Calculated properties

At the rev-vdW-DF2 level, Sb2IrCoO6 (space group P4mm) shows a cell parameter a of 3.877 Å, a cell parameter along the c axis of 8.003 Å, a D_calc of 8.153 g/cm3 and a mean nearest-neighbor separation of 2.031 Å.
At the DFT-LDA level, wurtzite CdSe (uniaxially strained by -1.5% along [11-20]) shows an elastic strain energy of 0.948 meV/atom and a uniaxial stress (+ tensile, − compressive) of -0.682 GPa.
At the r2SCAN+rVV10 level, Cs2PbZnBr6 (space group #25) shows an average volume per atom of 35.8 A^3/atom.
At the PBE+U level, Sr2SnZrO6 (space group #123) shows an average volume per atom of 14.2 A^3/atom.
At the PBE+U level, Mn2Bi2Rh2O9 (space group #55) shows a maximum site-projected spin moment of 4.340 μ_B.
At the DFT-LDA level, NiAgCuAl (space group #216) shows a mean density of states in a window of roughly ±0.2 eV centred on E_F of 0.397 states/eV per atom and an average electron speed at the Fermi level of 8.564 10⁵ m/s.
At the GGA-PBEsol level, monoclinic ZrO2 (space group #14) (ε_biax = +3% in the (001) plane) (remark: doubtful) shows an electron effective mass of 1.55 mₑ.
At the DFT-LDA level, cubic TiC shows a mean density of states in a window of roughly ±0.2 eV centred on E_F of 0.150 states/eV per atom and an average electron speed at the Fermi level of 5.533 10⁵ m/s.